According to DFT (PBE), a thin (111)-oriented layer of Al-Ag compound Al3Ag (about 9 Å thick, with gallium in place of the outermost silver) has an electron work function of 3.91 eV.
According to DFT (PBEsol), neutral interstitial Sc (Sc_i) in monoclinic yttrium scandium tantalum oxide (YScTa2O8) in P2 (cell size N_atoms = 24) has a largest displacement of a host atom of 0.203 Å.